r²SCAN predicts that Lu3PtAl3Ge2 in P-62m has an elongation of the Wulff shape of 1.3, an ECS flatness of 1, a Wulff area ratio A_{hkl}/A_total for the dominant form of 51 %, a weighted surface energy of the Wulff shape of 1.23 J m⁻², a formation energy at a particle size of 5 nm of -0.759 eV atom⁻¹ and a degree of sphericity of the equilibrium crystal habit of 0.94.
r2SCAN+rVV10 gives Ta9Ni2S6 in P-62m, hexagonal an elongation of the Wulff shape of 1.41, an ECS flatness of 1, a Wulff area ratio A_{hkl}/A_total for the dominant form of 57 %, a weighted surface energy of the Wulff shape of 1.703 J m⁻², a formation energy at a particle size of 5 nm of -0.608 eV atom⁻¹ and a degree of sphericity of the equilibrium crystal habit of 0.93.
r2SCAN+rVV10 gives Ti6O in P-31m, trigonal an elongation of the Wulff shape of 1.04, an ECS flatness of 1, a Wulff area ratio A_{hkl}/A_total for the dominant form of 32 %, a weighted surface energy of the Wulff shape of 2.36 J m⁻², a formation energy at a particle size of 5 nm of -0.613 eV atom⁻¹ and a degree of sphericity of the equilibrium crystal habit of 0.95.
r2SCAN+rVV10 predicts that LaPtAu2 in C2/c has an elongation of the Wulff shape of 1.13, an ECS flatness of 1.05, a Wulff area ratio A_{hkl}/A_total for the dominant form of 16 %, a weighted surface energy of the Wulff shape of 1.29 J m⁻², a formation energy at a particle size of 5 nm of -0.610 eV atom⁻¹ and a degree of sphericity of the equilibrium crystal habit of 0.96.
r²SCAN gives Hf4BN2 in Cmcm, orthorhombic an elongation of the Wulff shape of 1.02, an ECS flatness of 1.02, a Wulff area ratio A_{hkl}/A_total for the dominant form of 36.6 %, a weighted surface energy of the Wulff shape of 2.19 J m⁻², a formation energy at a particle size of 5 nm of -1.093 eV atom⁻¹ and a degree of sphericity of the equilibrium crystal habit of 0.93.
r2SCAN+rVV10 predicts that L12 Ni3Mn has an elongation of the Wulff shape of 1, an ECS flatness of 1, a Wulff area ratio A_{hkl}/A_total for the dominant form of 43 %, a weighted surface energy of the Wulff shape of 2.699 J m⁻², a formation energy at a particle size of 5 nm of 0.026 eV atom⁻¹ and a degree of sphericity of the equilibrium crystal habit of 0.96.
r²SCAN predicts that cubic Mo4GaSe8 has an elongation of the Wulff shape of 1, an ECS flatness of 1, a Wulff area ratio A_{hkl}/A_total for the dominant form of 100 %, a weighted surface energy of the Wulff shape of 0.38 J m⁻², a formation energy at a particle size of 5 nm of -0.627 eV atom⁻¹ and a degree of sphericity of the equilibrium crystal habit of 0.806.
r²SCAN gives SrBaO2 in R-3m, rhombohedral an elongation of the Wulff shape of 1.01, an ECS flatness of 1, a Wulff area ratio A_{hkl}/A_total for the dominant form of 100 %, a weighted surface energy of the Wulff shape of 0.47 J m⁻², a formation energy at a particle size of 5 nm of -2.760 eV atom⁻¹ and a degree of sphericity of the equilibrium crystal habit of 0.81.
r2SCAN+rVV10 predicts that Cu7Ni3 in C2/m, monoclinic has an elongation of the Wulff shape of 1, an ECS flatness of 1, a weighted surface energy of the Wulff shape of 2.198 J m⁻², a formation energy at a particle size of 5 nm of 0.232 eV atom⁻¹ and a degree of sphericity of the equilibrium crystal habit of 0.93.
r²SCAN gives perovskite RhScO3 an elongation of the Wulff shape of 1.01, an ECS flatness of 1.069, a weighted surface energy of the Wulff shape of 1.81 J m⁻² and a formation energy at a particle size of 5 nm of -2.202 eV atom⁻¹.
r2SCAN+rVV10 gives GeO in P212121, orthorhombic an elongation of the Wulff shape of 1.194, an ECS flatness of 1.08, a Wulff area ratio A_{hkl}/A_total for the dominant form of 32 %, a weighted surface energy of the Wulff shape of 0.50 J m⁻², a formation energy at a particle size of 5 nm of -1.155 eV atom⁻¹ and a degree of sphericity of the equilibrium crystal habit of 0.93.
r2SCAN+rVV10 predicts that CdCuAgSiS4 in I-4, tetragonal has an elongation of the Wulff shape of 1, an ECS flatness of 1.34, a Wulff area ratio A_{hkl}/A_total for the dominant form of 25 %, a weighted surface energy of the Wulff shape of 0.66 J m⁻², a formation energy at a particle size of 5 nm of -0.485 eV atom⁻¹ and a degree of sphericity of the equilibrium crystal habit of 0.948.
r²SCAN predicts that Mn3Pd5 in Cmmm has an elongation of the Wulff shape of 1.019, an ECS flatness of 1, a weighted surface energy of the Wulff shape of 1.64 J m⁻², a formation energy at a particle size of 5 nm of -0.285 eV atom⁻¹ and a degree of sphericity of the equilibrium crystal habit of 0.94.
r2SCAN+rVV10 gives GaNaP in C2/m, monoclinic an elongation of the Wulff shape of 1.22, an ECS flatness of 1.513, a Wulff area ratio A_{hkl}/A_total for the dominant form of 38 %, a weighted surface energy of the Wulff shape of 0.50 J m⁻², a formation energy at a particle size of 5 nm of -0.397 eV atom⁻¹ and a degree of sphericity of the equilibrium crystal habit of 0.84.
r²SCAN predicts that MnNi6Al in P4/mmm has an elongation of the Wulff shape of 1, an ECS flatness of 1.01, a weighted surface energy of the Wulff shape of 2.25 J m⁻², a formation energy at a particle size of 5 nm of -0.105 eV atom⁻¹ and a degree of sphericity of the equilibrium crystal habit of 0.93.
r²SCAN predicts that Ti4BN2 in Cmcm, orthorhombic has an elongation of the Wulff shape of 1.09, an ECS flatness of 1.05, a Wulff area ratio A_{hkl}/A_total for the dominant form of 51 %, a weighted surface energy of the Wulff shape of 2.308 J m⁻², a formation energy at a particle size of 5 nm of -1.223 eV atom⁻¹ and a degree of sphericity of the equilibrium crystal habit of 0.89.
r2SCAN+rVV10 gives HgMg3Te4 in P-43m, cubic an elongation of the Wulff shape of 1, an ECS flatness of 1, a Wulff area ratio A_{hkl}/A_total for the dominant form of 76 %, a weighted surface energy of the Wulff shape of 0.423 J m⁻², a formation energy at a particle size of 5 nm of -0.688 eV atom⁻¹ and a degree of sphericity of the equilibrium crystal habit of 0.94.
r²SCAN predicts that CuMn2F9 in P-3m1 has an elongation of the Wulff shape of 1.01, an ECS flatness of 1, a weighted surface energy of the Wulff shape of 0.363 J m⁻² and a formation energy at a particle size of 5 nm of -2.448 eV atom⁻¹.
r2SCAN+rVV10 predicts that CdNi2La2 in Cmmm, orthorhombic has an elongation of the Wulff shape of 1.1, an ECS flatness of 1.081, a Wulff area ratio A_{hkl}/A_total for the dominant form of 30 %, a weighted surface energy of the Wulff shape of 1.10 J m⁻², a formation energy at a particle size of 5 nm of -0.135 eV atom⁻¹ and a degree of sphericity of the equilibrium crystal habit of 0.94.
r²SCAN predicts that CrKO2 in P63/mmc, hexagonal has an elongation of the Wulff shape of 1, an ECS flatness of 1.26, a weighted surface energy of the Wulff shape of 0.90 J m⁻², a formation energy at a particle size of 5 nm of -2.063 eV atom⁻¹ and a degree of sphericity of the equilibrium crystal habit of 0.921.
r²SCAN predicts that Sc6Te2S3 in C2/m, monoclinic has an elongation of the Wulff shape of 1.02, an ECS flatness of 1.019, a Wulff area ratio A_{hkl}/A_total for the dominant form of 65 %, a weighted surface energy of the Wulff shape of 0.56 J m⁻², a formation energy at a particle size of 5 nm of -1.451 eV atom⁻¹ and a degree of sphericity of the equilibrium crystal habit of 0.81.
r²SCAN gives Zr3GeO8 in I-42m, tetragonal an elongation of the Wulff shape of 1, an ECS flatness of 1.122, a Wulff area ratio A_{hkl}/A_total for the dominant form of 36 %, a weighted surface energy of the Wulff shape of 1.54 J m⁻², a formation energy at a particle size of 5 nm of -3.137 eV atom⁻¹ and a degree of sphericity of the equilibrium crystal habit of 0.96.
r²SCAN gives GaZrY in I4/mmm, tetragonal an elongation of the Wulff shape of 1, an ECS flatness of 1.47, a Wulff area ratio A_{hkl}/A_total for the dominant form of 35 %, a weighted surface energy of the Wulff shape of 1.22 J m⁻², a formation energy at a particle size of 5 nm of -0.281 eV atom⁻¹ and a degree of sphericity of the equilibrium crystal habit of 0.90.
r²SCAN gives Hf3GeO8 in I-42m, tetragonal an elongation of the Wulff shape of 1, an ECS flatness of 1.14, a weighted surface energy of the Wulff shape of 1.56 J m⁻², a formation energy at a particle size of 5 nm of -3.169 eV atom⁻¹ and a degree of sphericity of the equilibrium crystal habit of 0.95.
r²SCAN gives SnY4N3 in P63/mmc, hexagonal an elongation of the Wulff shape of 1.18, an ECS flatness of 1, a Wulff area ratio A_{hkl}/A_total for the dominant form of 47 %, a weighted surface energy of the Wulff shape of 1.489 J m⁻², a formation energy at a particle size of 5 nm of -1.438 eV atom⁻¹ and a degree of sphericity of the equilibrium crystal habit of 0.94.
r²SCAN gives Rb7O3F in Cmcm, orthorhombic an elongation of the Wulff shape of 1.099, an ECS flatness of 1.05, a Wulff area ratio A_{hkl}/A_total for the dominant form of 57 %, a weighted surface energy of the Wulff shape of 0.16 J m⁻², a formation energy at a particle size of 5 nm of -1.314 eV atom⁻¹ and a degree of sphericity of the equilibrium crystal habit of 0.84.
r2SCAN+rVV10 gives Ag2S in Cmcm, orthorhombic (remark: with most of the surface rearranged) an elongation of the Wulff shape of 1.14, an ECS flatness of 1.039, a Wulff area ratio A_{hkl}/A_total for the dominant form of 37 %, a weighted surface energy of the Wulff shape of 0.54 J m⁻², a formation energy at a particle size of 5 nm of -0.022 eV atom⁻¹ and a degree of sphericity of the equilibrium crystal habit of 0.91.
r2SCAN+rVV10 gives CdAsP in I212121, orthorhombic an elongation of the Wulff shape of 1.06, an ECS flatness of 1.05, a Wulff area ratio A_{hkl}/A_total for the dominant form of 51 %, a weighted surface energy of the Wulff shape of 0.73 J m⁻², a formation energy at a particle size of 5 nm of 0.008 eV atom⁻¹ and a degree of sphericity of the equilibrium crystal habit of 0.933.
r2SCAN+rVV10 predicts that Ag2CdSiS4 in I-4 has an elongation of the Wulff shape of 1.2, an ECS flatness of 1, a Wulff area ratio A_{hkl}/A_total for the dominant form of 76 %, a weighted surface energy of the Wulff shape of 0.56 J m⁻², a formation energy at a particle size of 5 nm of -0.457 eV atom⁻¹ and a degree of sphericity of the equilibrium crystal habit of 0.91.
r2SCAN+rVV10 predicts that AlHg2AgTe4 in I-42m, tetragonal has an elongation of the Wulff shape of 1, an ECS flatness of 1.32, a Wulff area ratio A_{hkl}/A_total for the dominant form of 50 %, a weighted surface energy of the Wulff shape of 0.31 J m⁻², a formation energy at a particle size of 5 nm of -0.196 eV atom⁻¹ and a degree of sphericity of the equilibrium crystal habit of 0.90.
r2SCAN+rVV10 predicts that InAsTe3 in P21/m, monoclinic has an elongation of the Wulff shape of 1.09, an ECS flatness of 2.04, a Wulff area ratio A_{hkl}/A_total for the dominant form of 43 %, a weighted surface energy of the Wulff shape of 0.277 J m⁻², a formation energy at a particle size of 5 nm of -0.118 eV atom⁻¹ and a degree of sphericity of the equilibrium crystal habit of 0.84.
r²SCAN gives W3Sc2Ge4 in Pnma, orthorhombic an elongation of the Wulff shape of 1, an ECS flatness of 1.033, a Wulff area ratio A_{hkl}/A_total for the dominant form of 21 %, a weighted surface energy of the Wulff shape of 1.65 J m⁻², a formation energy at a particle size of 5 nm of -0.166 eV atom⁻¹ and a degree of sphericity of the equilibrium crystal habit of 0.96.